* Mg2CdZnSe4 (I-42m), (100) surface, 11.8 Å slab: WC electron affinity 5.24 eV
* alpha-TeVO4 (P21/c), (001) surface, 12.1 Å slab: PBEsol electron affinity 4.46 eV
* Ag2HgSiSe4 (I-42m), (100) surface, 8.8 Å film: r2SCAN electron affinity 5.35 eV
* alpha-UO3 (P-3m1), (10-10) surface, 16.3 Å film: r2SCAN+D3(BJ) electron affinity 5.74 eV